Calculated properties

| Formula | System | Functional | Lowest ω<sub>opt</sub>(Γ) (< 0 if imaginary) [cm⁻¹] |
|---|---|---|---|
| L12 FePd<sub>3</sub> | at a pressure of 5 GPa | DFT-HSE06 | 141.7 |